Simulation summary

Calculations on the reaction CH$_3$C(CH)C(CH$_2$)CH$_3$* + O* → CH$_3$C(CH)C(CH)CH$_3$* + OH* on the Ru(10-11) surface with rev-vdW-DF2 (remark: this method missed its lab check) yield a transition-state energy relative to the separately adsorbed reactants of 1.29 eV.
Calculations on the reaction CH$_3$CH* + O* → CH$_3$C* + OH* on the Rh(111) surface with rev-vdW-DF2 (remark: this method missed its lab check; only an estimate, as no saddle converged) yield a transition-state energy relative to the separately adsorbed reactants of 0.77 eV.
Calculations on the reaction step from Al(CH$_3$)$_3$* and MoO$_2$Cl$_2$* to Al(CH$_3$)$_3$Cl* and MoO$_2$Cl* on the Mo(110) facet with RPBE//rev-vdW-DF2 (remark: only an estimate, as no saddle converged) yield a transition-state energy relative to the separately adsorbed reactants of 0.97 eV.
With optB88-vdW//rev-vdW-DF2, we obtain for the reaction TiI4* + SiI3* → TiI3* + SiI4* on Si-terminated C49-TiSi2(021) (axes a < c < b) (remark: the same calculation in rev-vdW-DF2 missed its lab check; the surface itself rearranges; an adsorbate has partly split; close to its periodic image, so may depend on the cell's size; further bonds break past the saddle; the top lies below the separated reactants or products) a transition-state energy relative to the separately adsorbed reactants of 0.56 eV.
With RPBE//rev-vdW-DF2, we obtain for the reaction IrF$_6$* + H* → IrF$_5$* + HF* on the Ir(211) surface (remark: only an estimate, as no saddle converged) a transition-state energy relative to the separately adsorbed reactants of 1.34 eV.
With r2SCAN+rVV10//rev-vdW-DF2, we obtain for the surface step TaI$_5$* + AlH$_2$* → TaI$_4$* + AlH$_2$I* on the aluminum-terminated (110) face of Al$_3$Ta (remark: the same calculation in rev-vdW-DF2 missed its lab check; a lower minimum lies just before the saddle; further bonds break past the saddle) a transition-state energy relative to the separately adsorbed reactants of 0.11 eV.
With optB88-vdW//rev-vdW-DF2, we obtain for the reaction SiI* + H* → HI* + Si* on Si-terminated tetragonal MoSi2(112) (remark: the same calculation in rev-vdW-DF2 missed its lab check; the surface itself rearranges; only an estimate, as no saddle converged) a transition-state energy relative to the separately adsorbed reactants of 1.30 eV.
With optB88-vdW//rev-vdW-DF2, we obtain for the elementary step NH$_3$* + F* ⟶ NH$_2$* + HF* on Ni-terminated δ-phase Ni$_2$Si(100) (axes b < a < c) (remark: the same calculation in rev-vdW-DF2 missed its lab check) a transition-state energy relative to the separately adsorbed reactants of 1.20 eV.